- SrAu3Ge (P4/nmm): GAM density of states within about 0.2 eV of the Fermi level 0.436 states/eV per atom
- PdInF6 (P-1), +2.4% uniaxial strain along [100]: PBEsol energy relative to the unstrained cell -0.409 meV/atom, uniaxial stress, positive in tension 0.301 GPa
- Cs2HfClBr5 (#107), on the lattice of Cs2TiClBr5: PBEsol theoretical smallest direct gap 3.089 eV
- AgCu8 (P-31m): LDA (remark: doubtful: it includes the strain energy of another functional's geometry) energy relative to the I4/mmm structure 13.66 meV/atom
- Pb3Zn3S2Se4 (#164): LDA volume 22.0 Å³/atom
- Li4MnVAs3O12 (#1): SOGGA bulk modulus 75 GPa
- La3YLu2O9 (P3m1), -3% biaxial strain in the (10-10) plane, other dimensions held: PBEsol theoretical band gap 3.57 eV
- LaPdGa2Si (#107): PET-OMat-S (machine-learned potential) lowest optical phonon at the zone centre (negative if imaginary) 92.10 cm⁻¹
- Ti2SiGe3 (#5): OFR2 density of states within about 0.2 eV of the Fermi level 0.353 states/eV per atom
- VFe3 (#221): MS-B86bl (remark: doubtful) volume 11.8 Å³/atom
- Ni3Te4 (R-3m): r2SCAN formation energy -0.12 eV/atom
- MgCd2HgS4 (#121), +1.6% uniaxial strain along [100], other dimensions held: LDA theoretical smallest direct gap 0.921 eV
- BaAl2ZrO6 (#14), +2.4% biaxial strain in the (001) plane, other dimensions held: r2SCAN mean electron effective mass 0.49 m_e
- BaMg3Ge8O20 (#6): MACE-MPA-0 (machine-learned potential) formation energy -2.03 eV/atom
- YRuZn4 (#216): OFR2 volume 15.1 Å³/atom
- MgAlBr6 (#225): r2SCAN volume 33.6 Å³/atom